Ru (ruthenium) (P6_3/mmc, #194), interstitial hydrogen at a coherent (10-11) twin boundary | RPBE on r²SCAN geometries (remark: not checked against measurements) | ΔE_seg, most favourable site in the fault, negative values favouring segregation -0.052 eV
t-HfO2 (001) slab in vacuum (P42/nmc, 6 cation layers), Miller indices refer to a 3.6 × 3.6 × 5.2 Å cell, 2×1 supercell, clean surfaces | r²SCAN on r²SCAN+rVV10 geometries (remark: not checked against measurements) | energy of the parent bulk crystal relative to the bulk monoclinic (P21/c) phase 147.5 meV per cation